Simulation summary

Crystal & Case & Method & Remark & Kinetic isotope effect on the reverse rate, hydrogen over deuterium (at 125 °C) & Kinetic isotope effect on the reverse rate, hydrogen over deuterium (at 400 °C) \\
\hline
SiO$_{2}$/Si$_{0.75}$Ge$_{0.25}$(001) strained to Si & Si dangling bond (backed by two Si and one Ge, a centre of the Pb family) near the interface, 0.9 Å into the Si0.75Ge0.25 from interface 1, total charge 0, reaction: Si-F + H2O → Si-OH + HF & r²SCAN + harmonic transition-state theory & one path at one site in one model; only H's modes are counted, with one too many at the saddle; no tunnelling; not checked against measurements & 1.7 & 1.4 \\
V_O near the interfaces of a HfO$_{2}$/SiO$_{2}$ bilayer on Si(110) & 4.8 Å into the amorphous HfO2 from interface 2, the first interface of SiO2 with HfO2, total charge +1, reaction: H in the O vacancy → the vacancy + H on a nearby anion & r²SCAN + harmonic transition-state theory & one path at one site in one model; the products have a lower arrangement; only H's modes are counted; no tunnelling; not checked against measurements & 2.6 & 1.8 \\
an As dangling bond (backed by one As, one Ga and one In) near the interface of Al2O3 on As-terminated In0.5Ga0.5As(001) & 1.3 Å into the In0.5Ga0.5As from interface 1, the upper As-terminated (001) face of In0.5Ga0.5As against Al2O3, total charge 0, reaction: As-H → bare As + H on a nearby anion & r²SCAN + harmonic transition-state theory & one path at one site in one model; the products have a lower arrangement; only H's modes are counted; no tunnelling; not checked against measurements & 4.2 & 2.4 \\